| compound | method | remark | result |
|---|---|---|---|
| P212121 Ag2GeO3(010) on P42/mnm TiO2(101) | r2SCAN+rVV10 | - | interfacial work of separation 1.62 J/m^2; d_min (film–substrate) 1.76 angstrom; interface dipole (ID) -1.06 eV |
| AgGaS2(101)/Y3Al5O12(110) | r2SCAN+rVV10 | - | d_min (film–substrate) 1.82 angstrom |
| Al(100)/monolayer Sb2Te3 junction | r2SCAN+rVV10 with HSE06 band edges | this method failed a lab check: a barrier's change between two contacts, against spectra | n-type Schottky barrier height -0.165 eV; p-type Schottky barrier height 0.899 eV |
| YN(100)/Ge(100) | r2SCAN+rVV10 | - | interfacial work of separation 1.08 J/m^2; d_min (film–substrate) 1.97 angstrom; interface dipole (ID) -1.60 eV |